## out-diffusion of O toward the ferromagnetic Co(0001) surface, the most weakly bound atom of an adsorbed layer of 4.2 O atoms/nm² (2 per cell), with the others left on the surface, from its most stable site 2.15 to 4.3 Å deep to that up to 2.15 Å deep
BEEF-vdW + harmonic transition-state theory on rescaled rev-vdW-DF2 geometries and vibrations results
remark: not checked against measurements; a lower route may have been missed
log₁₀(k/s⁻¹) at 200 °C: -1.7
log₁₀(k/s⁻¹) at 300 °C: 0.8
log₁₀(k/s⁻¹) at 400 °C: 2.6

## out-diffusion of carbon at the (111) face of molybdenum, 1.9 C atoms/nm², from its most stable site up to 2.15 Å deep to that on the surface
rev-vdW-DF2 + harmonic transition-state theory results
remark: this method missed its lab check
log₁₀(k/s⁻¹) at 200 °C: -2.8
log₁₀(k/s⁻¹) at 300 °C: 0.0
log₁₀(k/s⁻¹) at 400 °C: 1.9

## diffusion of subsurface H toward the Al-terminated Al3Ta(110) surface, 1.4 H atoms/nm², from its most stable site 2.15 to 5 Å deep to that up to 2.15 Å deep, no tunneling
rev-vdW-DF2 + harmonic transition-state theory results
remark: not checked against measurements
log₁₀(k/s⁻¹) at 200 °C: 9.3
log₁₀(k/s⁻¹) at 300 °C: 9.9
log₁₀(k/s⁻¹) at 400 °C: 10.4

## out-diffusion of oxygen at the (10-11) face of ruthenium, the most weakly bound atom of an adsorbed layer of 4.5 O atoms/nm² (3 per cell), with the others left on the surface, from its most stable site 2.15 to 4.3 Å deep to that up to 2.15 Å deep
r2SCAN+rVV10 + harmonic transition-state theory on rescaled rev-vdW-DF2 geometries and vibrations results
remark: not checked against measurements
log₁₀(k/s⁻¹) at 200 °C: -3.4
log₁₀(k/s⁻¹) at 300 °C: -0.5
log₁₀(k/s⁻¹) at 400 °C: 1.5

## inward diffusion of B at the W(100) surface, 1.2 B atoms/nm², from its most stable site on the surface to that up to 2.15 Å deep
RPBE + harmonic transition-state theory on rescaled rev-vdW-DF2 geometries and vibrations results
remark: not checked against measurements; the saddle leads to a state with a displaced host atom
log₁₀(k/s⁻¹) at 200 °C: -12.5
log₁₀(k/s⁻¹) at 300 °C: -8.0
log₁₀(k/s⁻¹) at 400 °C: -4.8

## amorphous hydrogenated silicon carbide (a-SiC:H) containing 42 at.% hydrogen (Si40C44H60 model), reaction Si-H + H2S → Si-SH + H2 of one molecule with one Si-H bond, at one 1.5 Å bond picked for a low transition state, with the attacked Si bonded to 1 H and 3 C, and the leaving H to 1 Si
transition-state theory on r2SCAN+rVV10 results
remark: not checked against measurements; the glass is a bond-switching model; may be several orders of magnitude too high; no tunnelling or back reaction
intrinsic rate constant at 25 °C with the molecule in place at the bond (log10 of the value in s⁻¹): -12.0
lg r at 25 °C (reaction frequency r per bond in s⁻¹, gas uptake equilibrated at 1 bar): -19.5

## inward diffusion of F at the Si-terminated TaSi2(10-12) surface, the most weakly bound atom of an adsorbed layer of 4.9 F atoms/nm² (5 per cell), with the others left on the surface, from its most stable site on the surface to that up to 2.15 Å deep
rev-vdW-DF2 + harmonic transition-state theory results
remark: not checked against measurements
log₁₀(k/s⁻¹) at 200 °C: -27.0
log₁₀(k/s⁻¹) at 300 °C: -20.2
log₁₀(k/s⁻¹) at 400 °C: -15.4

## inward diffusion of H at the Al-terminated Al3Ti(110) surface, 1.4 H atoms/nm², from its most stable site up to 2.15 Å deep to that 2.15 to 5 Å deep, no tunneling
BEEF-vdW + harmonic transition-state theory on rescaled rev-vdW-DF2 geometries and vibrations results
remark: not checked against measurements
log₁₀(k/s⁻¹) at 200 °C: 10.9
log₁₀(k/s⁻¹) at 300 °C: 11.3
log₁₀(k/s⁻¹) at 400 °C: 11.6

## glassy Hf2Si2O5N2, reaction Hf-O + H2 → Hf-H + H-O of one molecule with one Hf-O bond, at one 2.11 Å bond picked for a low product, with the attacked Hf bonded to 4 O and 2 N, and the leaving O to 3 Hf at angles of 91° and 122° to the bond
transition-state theory on r2SCAN+rVV10 results
remark: not checked against measurements; a learned potential made the glass; may be several orders of magnitude too high; the search is unsure in glasses with a metal; no tunnelling or back reaction
intrinsic rate constant at 25 °C with the molecule in place at the bond (log10 of the value in s⁻¹): 5.2
lg r at 25 °C (reaction frequency r per bond in s⁻¹, gas uptake equilibrated at 1 bar): -17.8

## inward diffusion of H at the Si/Ti-terminated Ti5Si3(0001) surface, 2.1 H atoms/nm², from its most stable site on the surface to that up to 2.15 Å deep, no tunneling
BEEF-vdW + harmonic transition-state theory on rescaled rev-vdW-DF2 geometries and vibrations results
remark: not checked against measurements
log₁₀(k/s⁻¹) at 200 °C: 4.5
log₁₀(k/s⁻¹) at 300 °C: 6.1
log₁₀(k/s⁻¹) at 400 °C: 7.2

## outward diffusion of B at the Al-terminated NiAl(100) surface, 1.5 B atoms/nm², from its most stable site up to 2.15 Å deep to that on the surface
BEEF-vdW + harmonic transition-state theory on rescaled rev-vdW-DF2 geometries and vibrations results
remark: not checked against measurements; a host atom moved far off its site; metastable, as a structure with a displaced host atom lies lower; the saddle leads to a state with a displaced host atom
log₁₀(k/s⁻¹) at 200 °C: 9.3
log₁₀(k/s⁻¹) at 300 °C: 10.0
log₁₀(k/s⁻¹) at 400 °C: 10.4

## outward diffusion of H at the Si-terminated ZrSi2(021) surface, axes c < a < b, the most weakly bound atom of an adsorbed layer of 9.8 H atoms/nm² (6 per cell), with the others left on the surface, from its most stable site up to 2.58 Å deep to that on the surface, no tunneling
r2SCAN+rVV10 + harmonic transition-state theory on rescaled rev-vdW-DF2 geometries and vibrations results
remark: not checked against measurements
log₁₀(k/s⁻¹) at 200 °C: 10.7
log₁₀(k/s⁻¹) at 300 °C: 11.1
log₁₀(k/s⁻¹) at 400 °C: 11.5

## glassy GeSe, reaction Ge-Se + HF → Ge-F + H-Se of one molecule with one Ge-Se bond, at one 2.37 Å bond picked as typical, with the attacked Ge bonded to 2 Se and 2 Ge, and the leaving Se to 2 Ge at an angle of 107° to the bond
transition-state theory on r2SCAN+rVV10 results
remark: not checked against measurements; a learned potential made the glass; other bonds change too; may be several orders of magnitude too high; no tunnelling or back reaction
intrinsic rate constant at 25 °C with the molecule in place at the bond (log10 of the value in s⁻¹): 0.1
lg r at 25 °C (reaction frequency r per bond in s⁻¹, gas uptake equilibrated at 1 bar): -11.7

## diffusion of subsurface B toward the Ni/Si-terminated NiSi(010) surface, axes b < a < c, 1.7 B atoms/nm², from its most stable site up to 2.15 Å deep to that on the surface
r2SCAN+rVV10 + harmonic transition-state theory on rescaled rev-vdW-DF2 geometries and vibrations results
remark: not checked against measurements; a host atom moved far off its site; metastable, as a structure with a displaced host atom lies over 1 eV lower
log₁₀(k/s⁻¹) at 200 °C: 8.5
log₁₀(k/s⁻¹) at 300 °C: 9.4
log₁₀(k/s⁻¹) at 400 °C: 9.9

## inward migration of hydrogen at the Si/Ti-terminated (210) surface of TiSi, axes b < c < a, the most weakly bound atom of an adsorbed layer of 10.3 H atoms/nm² (10 per cell), with the others left on the surface, from its most stable site on the surface to that up to 2.15 Å deep, no tunneling
r2SCAN+rVV10 + harmonic transition-state theory on rescaled rev-vdW-DF2 geometries and vibrations results
remark: not checked against measurements; the saddle leads to a state with another adatom moved
log₁₀(k/s⁻¹) at 200 °C: 5.7
log₁₀(k/s⁻¹) at 300 °C: 7.0
log₁₀(k/s⁻¹) at 400 °C: 7.9

## Si30B8O72 model of borosilicate glass with four B for every 15 Si, reaction Si-O + NH3 → Si-NH2 + H-O of one molecule with one Si-O bond, at one 1.61 Å bond picked as typical, with the attacked Si bonded to 4 O, and the leaving O to 2 Si at an angle of 148° to the bond
transition-state theory on r2SCAN+rVV10 results
remark: not checked against measurements; the glass is a bond-switching model; may be several orders of magnitude too high; no tunnelling or back reaction
intrinsic rate constant at 25 °C with the molecule in place at the bond (log10 of the value in s⁻¹): -21.4
lg r at 25 °C (reaction frequency r per bond in s⁻¹, gas uptake equilibrated at 1 bar): -21.4

## outward diffusion of O at the Al/Co-terminated CoAl(110) surface, the most weakly bound atom of an adsorbed layer of 4.4 O atoms/nm² (3 per cell), with the others left on the surface, from its most stable site up to 2.15 Å deep to that on the surface
r2SCAN+rVV10 + harmonic transition-state theory on rescaled rev-vdW-DF2 geometries and vibrations results
remark: not checked against measurements; the slab may have a lower magnetic state; a lower route may have been missed; the saddle leads to a state with another adatom moved
log₁₀(k/s⁻¹) at 200 °C: 5.5
log₁₀(k/s⁻¹) at 300 °C: 6.8
log₁₀(k/s⁻¹) at 400 °C: 7.7

## N in-diffusion at Sc-terminated ScSi(010), axes c < a < b, 1.7 N atoms/nm², from its most stable site on the surface to that up to 2.15 Å deep
BEEF-vdW + harmonic transition-state theory on rescaled rev-vdW-DF2 geometries and vibrations results
remark: not checked against measurements; run without spin, though it may be magnetic
log₁₀(k/s⁻¹) at 200 °C: -5.5
log₁₀(k/s⁻¹) at 300 °C: -2.3
log₁₀(k/s⁻¹) at 400 °C: -0.1

## outward diffusion of H at the ferromagnetic Ni(100) surface, 1.8 H atoms/nm², from its most stable site up to 2.15 Å deep to that on the surface, no tunneling
r2SCAN+rVV10 + harmonic transition-state theory on rescaled rev-vdW-DF2 geometries and vibrations results
remark: the same calculation in rev-vdW-DF2 missed its lab check
log₁₀(k/s⁻¹) at 200 °C: 8.8
log₁₀(k/s⁻¹) at 300 °C: 9.5
log₁₀(k/s⁻¹) at 400 °C: 10.1

## glassy GeSe2, reaction Ge-Se + HBr → Ge-Br + H-Se of one molecule with one Ge-Se bond, at one 2.44 Å bond picked for a low product, with the attacked Ge bonded to 2 Se, and the leaving Se to 2 Ge at an angle of 94° to the bond
transition-state theory on r2SCAN+rVV10 results
remark: not checked against measurements; a learned potential made the glass; may be several orders of magnitude too high; leaves out any barrier to the bond's final parting; no tunnelling or back reaction
intrinsic rate constant at 25 °C with the molecule in place at the bond (log10 of the value in s⁻¹): 7.0
lg r at 25 °C (reaction frequency r per bond in s⁻¹, gas uptake equilibrated at 1 bar): 1.0

## amorphous hydrogenated silicon carbonitride (a-SiCN:H) containing 21 at.% hydrogen (Si46N32C26H28 model), reaction Si-C + H2 → Si-H + H-C of one molecule with one Si-C bond, at one 2.09 Å bond picked for a low transition state, with the attacked Si bonded to 2 N and 2 C, and the leaving C to 1 H and 3 Si at angles of 101°, 111° and 129° to the bond
transition-state theory on r2SCAN+rVV10 results
remark: not checked against measurements; the glass is a bond-switching model; other bonds change too; this glass's gap and easiest reactions may be those of defects; may be several orders of magnitude too high; no tunnelling or back reaction
intrinsic rate constant at 25 °C with the molecule in place at the bond (log10 of the value in s⁻¹): 0.4
lg r at 25 °C (reaction frequency r per bond in s⁻¹, gas uptake equilibrated at 1 bar): -21.1

## outward diffusion of F at the Ru/Si-terminated CsCl-type RuSi(110) surface, 1.4 F atoms/nm², from its most stable site 2.15 to 4.3 Å deep to that up to 2.15 Å deep
r2SCAN+rVV10 + harmonic transition-state theory on rescaled rev-vdW-DF2 geometries and vibrations results
remark: not checked against measurements; the shallow and deep sites lie at nearly one depth; rough, as the saddle is mainly a motion of other atoms
log₁₀(k/s⁻¹) at 200 °C: 11.6
log₁₀(k/s⁻¹) at 300 °C: 11.9
log₁₀(k/s⁻¹) at 400 °C: 12.0

## out-diffusion of nitrogen at the (110) face of copper, 1.8 N atoms/nm², from its most stable site up to 2.15 Å deep to that on the surface
r2SCAN+rVV10 + harmonic transition-state theory on rescaled rev-vdW-DF2 geometries and vibrations results
remark: the same calculation in rev-vdW-DF2 missed its lab check; a host atom moved far off its site
log₁₀(k/s⁻¹) at 200 °C: 12.7
log₁₀(k/s⁻¹) at 300 °C: 12.8
log₁₀(k/s⁻¹) at 400 °C: 12.8

## amorphous Ga2O3, reaction Ga-O + NH3 → Ga-NH2 + H-O of one molecule with one Ga-O bond, at one 1.88 Å bond picked as typical, with the attacked Ga bonded to 4 O, and the leaving O to 3 Ga at angles of 123° and 136° to the bond
transition-state theory on r2SCAN+rVV10 results
remark: not checked against measurements; a learned potential made the glass; other bonds change too; the search is unsure in glasses with a metal; includes the molecule's move from another atom, where it may react more easily; the attacked bond doesn't fully break; no tunnelling or back reaction
intrinsic rate constant at 400 °C with the molecule in place at the bond (log10 of the value in s⁻¹): 3.0
intrinsic rate constant at 900 °C with the molecule in place at the bond (log10 of the value in s⁻¹): 7.5

## Si32P4O74 model of phosphosilicate glass with one phosphorus atom per eight silicon atoms, reaction P-O + HBr → P-Br + H-O of one molecule with one P-O bond, at one 1.54 Å bond picked as typical, with the attacked P bonded to 4 O, and the leaving O to 1 P and 1 Si at an angle of 157° to the bond
transition-state theory on r2SCAN+rVV10 results
remark: not checked against measurements; the glass is a bond-switching model; may be several orders of magnitude too high; rough, as the saddle's unstable mode wasn't resolved; no tunnelling or back reaction
intrinsic rate constant at 25 °C with the molecule in place at the bond (log10 of the value in s⁻¹): -31.5
lg r at 25 °C (reaction frequency r per bond in s⁻¹, gas uptake equilibrated at 1 bar): -31.8

## F in-diffusion at Si-terminated PtSi(011), axes b < a < c, the most weakly bound atom of an adsorbed layer of 10.1 F atoms/nm² (8 per cell), with the others left on the surface, from its most stable site on the surface to that up to 2.37 Å deep
RPBE + harmonic transition-state theory on rescaled rev-vdW-DF2 geometries and vibrations results
remark: not checked against measurements; the layer reconstructs the surface, and other reconstructions may be lower; metastable, as a structure with a displaced host atom lies lower; the saddle leads to a state with a displaced host atom; the saddle leads to a state with another adatom moved
log₁₀(k/s⁻¹) at 200 °C: -22.0
log₁₀(k/s⁻¹) at 300 °C: -15.8
log₁₀(k/s⁻¹) at 400 °C: -11.5

## amorphous CaMgSi2O6, reaction Ca-O + H2 → Ca-H + H-O of one molecule with one Ca-O bond, at one 2.24 Å bond picked for a low transition state, with the attacked Ca bonded to 5 O, and the leaving O to 1 Si, 1 Mg and 1 Ca at angles of 99° and 107° to the bond
transition-state theory on r2SCAN+rVV10 results
remark: not checked against measurements; a learned potential made the glass; other bonds change too; may be several orders of magnitude too high; the search is unsure in glasses with a metal; the attacked bond doesn't fully break; no tunnelling or back reaction
intrinsic rate constant at 25 °C with the molecule in place at the bond (log10 of the value in s⁻¹): -6.4
lg r at 25 °C (reaction frequency r per bond in s⁻¹, gas uptake equilibrated at 1 bar): -13.9

## inward diffusion of F at the Al-terminated θ-CuAl2(001) surface, the most weakly bound atom of an adsorbed layer of 5.5 F atoms/nm² (4 per cell), with the others left on the surface, from its most stable site on the surface to that up to 2.15 Å deep
BEEF-vdW + harmonic transition-state theory on rescaled rev-vdW-DF2 geometries and vibrations results
remark: not checked against measurements; the saddle leads to a state with another adatom moved
log₁₀(k/s⁻¹) at 200 °C: -7.5
log₁₀(k/s⁻¹) at 300 °C: -4.0
log₁₀(k/s⁻¹) at 400 °C: -1.5

## glassy La2Si2O7, reaction Si-O + HF → Si-F + H-O of one molecule with one Si-O bond, at one 1.61 Å bond picked as typical, with the attacked Si bonded to 4 O, and the leaving O to 1 Si and 3 La at angles of 94°, 96° and 145° to the bond
transition-state theory on r2SCAN+rVV10 results
remark: not checked against measurements; a learned potential made the glass; other bonds change too; the search is unsure in glasses with a metal; includes the molecule's move from another atom, where it may react more easily; rough, as the saddle's unstable mode wasn't resolved; the attacked bond doesn't fully break; no tunnelling or back reaction
intrinsic rate constant at 400 °C with the molecule in place at the bond (log10 of the value in s⁻¹): 3.2
intrinsic rate constant at 900 °C with the molecule in place at the bond (log10 of the value in s⁻¹): 7.1

## O diffusion into the Pd(111) surface, the most weakly bound atom of an adsorbed layer of 5.0 O atoms/nm² (3 per cell), with the others left on the surface, from its most stable site up to 2.15 Å deep to that 2.15 to 4.3 Å deep
BEEF-vdW + harmonic transition-state theory on rescaled rev-vdW-DF2 geometries and vibrations results
remark: not checked against measurements
log₁₀(k/s⁻¹) at 200 °C: -3.5
log₁₀(k/s⁻¹) at 300 °C: -0.6
log₁₀(k/s⁻¹) at 400 °C: 1.4

## amorphous Si:H at 10 at.% H concentration (cell composition H12Si108), reaction Si-Si + H2S → Si-SH + H-Si of one molecule with one Si-Si bond, at one 2.36 Å bond picked as typical, with the attacked Si bonded to 4 Si, and the leaving Si to 4 Si at angles of 88°, 102° and 111° to the bond
transition-state theory on r2SCAN+rVV10 results
remark: not checked against measurements; a learned potential made the glass; other bonds change too; may be several orders of magnitude too high; includes the molecule's move from another atom, where it may react more easily; no tunnelling or back reaction
intrinsic rate constant at 25 °C with the molecule in place at the bond (log10 of the value in s⁻¹): 7.4

## N out-diffusion at the Si-terminated tetragonal WSi2(112) surface, the most weakly bound atom of an adsorbed layer of 4.8 N atoms/nm² (4 per cell), with the others left on the surface, from its most stable site up to 2.15 Å deep to that on the surface
rev-vdW-DF2 + harmonic transition-state theory results
remark: not checked against measurements; the saddle leads to a state with a displaced host atom
log₁₀(k/s⁻¹) at 200 °C: 11.0
log₁₀(k/s⁻¹) at 300 °C: 11.3
log₁₀(k/s⁻¹) at 400 °C: 11.5